DFT results

- H-doped MgZnO2 (Pmc2₁), 3.12% H_O, 1.3×10²¹ cm⁻³, ordered alloy, periodic array of neutral dopants, site beside 2 Mg and 2 Zn, at the undoped r2SCAN lattice, site symmetry m, no spin-orbit coupling: HSE06 on r2SCAN geometries (remark: not checked against measurements; another form is close in energy, and other methods may prefer it) impurity scattering potential for electrons (rms matrix element times cell volume) at q = 0.74 Å⁻¹ and 1.26 eV from the conduction band edge 190 eV Å³
- AlAs:Se (F-43m, [Se] = 1.4×10²¹ cm⁻³, 6.25% of the As sublattice), regularly spaced neutral dopants, constrained to the pristine r2SCAN cell, no SO coupling: HSE06 on r2SCAN geometries (remark: not checked against measurements) impurity scattering potential for electrons (rms matrix element times cell volume) at q = 1.11 Å⁻¹ and 0.00 eV from the conduction band edge 56 eV Å³
- Fd-3m diamond doped to a level of 1.4×10²¹/cm³ by replacing 0.781% of its C with Sb, regularly spaced neutral dopants, constrained to the pristine r2SCAN cell, no SO coupling: TASK on r2SCAN geometries (remark: not checked against measurements) impurity scattering potential for electrons (rms matrix element times cell volume) at q = 0.88 Å⁻¹ and 0.00 eV from the conduction band edge 47 eV Å³
- anatase TiO2 (I41/amd) with Ge on 3.12% of the Ti sites (9.1×10²⁰ cm⁻³), periodic array of neutral dopants, at the undoped r2SCAN lattice, no spin-orbit coupling: LAK on r2SCAN geometries (remark: not checked against measurements) impurity scattering potential for electrons (rms matrix element times cell volume) at q = 0.66 Å⁻¹ and 0.12 eV from the conduction band edge 44 eV Å³